Calculated properties

Electrons in the conduction band of BaGaH5 in #4 was studied in HSE06 + spin-orbit coupling, where its thermoelectric power at 900 K and a carrier density of 1e+18 cm⁻³ equals -647 uV/K, its thermoelectric power at 900 K and a carrier density of 1e+19 cm⁻³ equals -449 uV/K, its thermoelectric power at 900 K and a carrier density of 1e+20 cm⁻³ equals -255 uV/K and its thermoelectric power at 900 K and a carrier density of 1e+21 cm⁻³ equals -94 uV/K.
Within r2SCAN + spin-orbit coupling, stibnite antimony sulfide in #62 is found to have a n_i at 900 K of 3e+16 per cm³.
MgSe2 in #58 (T = 300 K) was studied in r²SCAN, where its third-order force as a percentage of the second-order force for classical thermal displacements equals 21, its percent 4-phonon contribution to τ⁻¹ of heat-carrying phonons equals 12 and its percentage of lattice thermal conductivity from wave-like tunnelling equals 1.
Zn2Mn3O8 in #12 was studied in r2SCAN+U, where its maximum phonon frequency equals 743 cm⁻¹, its highest zone-center longitudinal optical phonon frequency equals 723 cm⁻¹, its average phonon frequency equals 405 cm⁻¹, its Debye temperature from the first moment of the phonon density of states equals 776 K, its maximum phonon gap width Δω_max equals 0 cm⁻¹ and its zero-point vibrational energy (ZPVE) equals 75.2 meV/atom.